Calculated properties

We ran r2SCAN on iron rhodium germanide (FeRh4Ge3) (P4/mmm) and found that its minimum optical phonon frequency ω_min at the Γ point (imaginary modes negative) is 42.71 1/cm.